Simulation summary

r2SCAN predicts that an O atom (neighbours Ga at 1.85 Å (which has 4 O), Ga at 2.00 Å (4 O), In at 2.21 Å (6 O), In at 2.32 Å (5 O); 3.21 Å from the defect) at interstitial H (charge -1; as H on metal; nearest metals In at 1.8 Å, In at 1.9 Å, Ga at 2.9 Å, Ga at 3.0 Å and Ga at 3.1 Å) in amorphous In-Ga-Zn oxide (In:Ga:Zn = 3:2:1) (remark: such values missed their lab check; a learned potential made the glass; usually not the lowest form at this charge; includes a lasting rearrangement of the glass) has a ¹⁷O NMR quadrupolar coupling parameter C_Q of -2.50 MHz and a quadrupole asymmetry parameter η of 0.37. r2SCAN gives an O atom (bonded to 2 In and 1 Ga; 3.02 Å from the defect) at an O vacancy holding two H (charge +2; as one H on metal and a hydroxyl; the missing O was bonded to 1 In, 2 Ga and 1 Zn; nearest metals Ga at 1.8 Å, Ga at 2.3 Å, In at 2.4 Å, Zn at 2.8 Å and Ga at 3.4 Å) in amorphous In-Ga-Zn oxide (In:Ga:Zn = 2:3:1) (remark: such values missed their lab check; a learned potential made the glass; the sign means little, as η is near 1) a ¹⁷O NMR quadrupolar coupling parameter C_Q of -2.12 MHz and a quadrupole asymmetry parameter η of 0.95. r2SCAN predicts that an O atom (bonded to 3 In and 1 Zn; 3.21 Å from the defect) (the lower in coupling of 2 such) at an O vacancy with one H 2.2 Å away (charge -1; as H on metal; the missing O was bonded to 2 In and 1 Zn; the metals nearest to the vacant site are Zn at 1.7 Å, In at 2.0 Å, In at 2.4 Å, Zn at 2.9 Å and Ga at 3.5 Å) in amorphous mixed oxide of indium, gallium and zinc in the atomic proportions 2:1:2 (remark: such values missed their lab check; a learned potential made the glass; metals trap two of the electrons, and in HSE06 such forms are almost never as stable as charge +1; the sign means little, as η is near 1) has a ¹⁷O NMR quadrupolar coupling parameter C_Q of -2.09 MHz and a quadrupole asymmetry parameter η of 0.98. LAK on r2SCAN geometries gives an O atom (bonded to 2 In and 1 Ga at 1.91 to 2.25 Å) in amorphous In-Ga-Zn oxide (In:Ga:Zn = 10:1:1) (defect-free, quenched sample 6) (remark: such values missed their lab check; a learned potential made the glass) a ¹⁷O NMR quadrupolar coupling parameter C_Q of 4.48 MHz. HSE06 on r2SCAN geometries predicts that an O atom (bonded to 1 In, 1 Ga and 1 Zn; 3.06 Å from the defect) at an O vacancy (charge 0; the missing O was bonded to 1 In, 1 Ga and 1 Zn; nearest metals Ga at 1.5 Å, In at 1.8 Å, Zn at 2.5 Å, Ga at 3.3 Å and Ga at 3.5 Å) in amorphous In-Ga-Zn oxide (In:Ga:Zn = 1:4:1) (remark: such values missed their lab check; a learned potential made the glass) has a ¹⁷O NMR quadrupolar coupling parameter C_Q of 5.61 MHz. r2SCAN with semicore states gives an O atom (bonded to 3 In and 1 Ga at 1.85 to 2.36 Å) in amorphous In-Ga oxide (In:Ga = 3:1) (defect-free, quenched sample 8) (remark: such values missed their lab check; a learned potential made the glass) a ¹⁷O NMR quadrupolar coupling parameter C_Q of -2.63 MHz. LAK on r2SCAN geometries predicts that an O atom (bonded to 2 In and 1 Ga; 3.17 Å from the defect) at an O vacancy with one H 2.1 Å away (charge -1; as H on metal; the missing O was bonded to 1 In and 2 Ga; the metals nearest to the vacant site are Ga at 1.4 Å, In at 1.7 Å, Ga at 2.5 Å, Ga at 3.4 Å and Ga at 3.4 Å) in amorphous indium gallium oxide with an atomic In:Ga ratio of 1:1 (remark: such values missed their lab check; a learned potential made the glass; the structure isn't a minimum in HSE06; metals trap two of the electrons, and in HSE06 such forms are almost never as stable as charge +1) has a ¹⁷O NMR quadrupolar coupling parameter C_Q of 4.75 MHz. LAK on r2SCAN geometries predicts that an O atom (bonded to 3 Ga at 1.78 to 1.96 Å) in amorphous gallium zinc oxide with an atomic Ga:Zn ratio of 2:1 (sample 8, generated by quenching, no defect introduced) (remark: such values missed their lab check; a learned potential made the glass) has a ¹⁷O NMR quadrupolar coupling parameter C_Q of 4.51 MHz. r2SCAN with semicore states gives an O atom (bonded to 2 Ga at 1.81 to 1.83 Å) (the lower in coupling of 2 such) in amorphous indium gallium oxide with an atomic In:Ga ratio of 1:5 (sample 6, generated by quenching, no defect introduced) (remark: such values missed their lab check; a learned potential made the glass; the sign means little, as η is near 1) a ¹⁷O NMR quadrupolar coupling parameter C_Q of -4.86 MHz. LAK on r2SCAN geometries gives an O atom (bonded to 4 Zn at 1.92 to 2.00 Å) (the higher in coupling of 2 such) in amorphous gallium zinc oxide with an atomic Ga:Zn ratio of 1:5 (sample 7, generated by quenching, no defect introduced) (remark: such values missed their lab check; a learned potential made the glass) a ¹⁷O NMR quadrupolar coupling parameter C_Q of 3.93 MHz. r2SCAN with semicore states gives an O atom (bonded to 3 Ga and 1 Zn at 1.88 to 2.35 Å) in amorphous gallium zinc oxide with an atomic Ga:Zn ratio of 5:1 (sample 7, generated by quenching, no defect introduced) (remark: such values missed their lab check; a learned potential made the glass) a ¹⁷O NMR quadrupolar coupling parameter C_Q of 4.23 MHz. LAK on r2SCAN geometries gives an O atom (bonded to 3 In and 1 Zn; 2.87 Å from the defect) at an O vacancy with one H 4.1 Å away (charge -1; as H on metal; the missing O was bonded to 2 In and 2 Zn; the metals nearest to the vacant site are Zn at 1.6 Å, In at 1.8 Å, In at 2.5 Å, In at 3.1 Å and Zn at 3.3 Å) in amorphous In-Zn oxide (In:Zn = 1:1) (remark: such values missed their lab check; a learned potential made the glass; metals trap two of the electrons, and in HSE06 such forms are almost never as stable as charge +1) a ¹⁷O NMR quadrupolar coupling parameter C_Q of -1.59 MHz. LAK on r2SCAN geometries gives an O atom (bonded to 4 Zn at 1.90 to 2.03 Å) in amorphous gallium zinc oxide with an atomic Ga:Zn ratio of 1:2 (sample 4, generated by quenching, no defect introduced) (remark: such values missed their lab check; a learned potential made the glass; the sign means little, as η is near 1) a ¹⁷O NMR quadrupolar coupling parameter C_Q of -2.05 MHz. r2SCAN with semicore states gives an O atom (bonded to 3 In and 1 Zn at 2.06 to 2.35 Å) in amorphous In-Ga-Zn oxide (In:Ga:Zn = 5:1:6) (defect-free, quenched sample 5) (remark: such values missed their lab check; a learned potential made the glass) a ¹⁷O NMR quadrupolar coupling parameter C_Q of 3.15 MHz. r2SCAN gives an O atom (bonded to 2 In and 1 Ga; 3.41 Å from the defect) at an O vacancy holding two H (charge +2; as one H on metal and a hydroxyl; the missing O was bonded to 2 Ga; nearest metals Ga at 1.8 Å, Ga at 2.0 Å, Ga at 2.7 Å, In at 3.3 Å and In at 3.5 Å) in amorphous indium gallium oxide with an atomic In:Ga ratio of 1:2 (remark: such values missed their lab check; a learned potential made the glass) a ¹⁷O NMR quadrupolar coupling parameter C_Q of 5.63 MHz and a quadrupole asymmetry parameter η of 0.33. r2SCAN predicts that an O atom (bonded to 3 Ga; 3.04 Å from the defect) at an O vacancy (charge +2; the missing O was bonded to 3 Ga; nearest metals Ga at 2.1 Å, Ga at 2.2 Å, Ga at 3.0 Å, Ga at 3.1 Å and Ga at 3.3 Å) in Ga₂O₃ (amorphous) (remark: such values missed their lab check; a learned potential made the glass) has a ¹⁷O NMR quadrupolar coupling parameter C_Q of 3.84 MHz and a quadrupole asymmetry parameter η of 0.60.